PBE gives hexagonal Ti2Zr (P6/mmm, no. 191) ((0001) plane strained biaxially by +1.5%) (remark: without LO-TO splitting) a maximum zone-center phonon frequency (no LO-TO splitting) of 183 cm-1.